Task: estimate the PET-OMAD-S (machine-learned potential) result for ScCuMg₂Se₄ (space group I4̄) (at 6 GPa).
Answer: mean atomic volume 22.7 Å^3/atom